cubic MgGa<sub>5</sub>O<sub>8</sub> [F-43m]; DFT-r2SCAN; permittivity at 633 nm (ε1): 0.00; permittivity at 633 nm (ε2): 1.8
orthorhombic ordered Ba<sub>1.5</sub>Sr<sub>0.5</sub>In [Pmc2<sub>1</sub>]; DFT-r2SCAN; electrons per atom (filled shells, Ba 5p): 6.0; band centre from the Fermi level (filled shells, Ba 5p): -14.18 eV; electrons per atom (filled shells, In 5s): 1.7; band centre from the Fermi level (filled shells, In 5s): -4.83 eV; electrons per atom (filled shells, In 5p): 3.4; band centre from the Fermi level (filled shells, In 5p): -0.71 eV
orthorhombic ordered SnSe<sub>0.5</sub>S<sub>0.5</sub> [Pmn2<sub>1</sub>]; r2SCAN+rVV10; hole mass (along a): 0.22 m_e; hole mass (along c): 0.32 m_e; hole mass (along b): 22 m_e
tetragonal Ag<sub>5</sub>Te<sub>3</sub> [I4/mcm]; r2SCAN+rVV10; permittivity at 633 nm (ε1): 16; permittivity at 633 nm (ε2): 11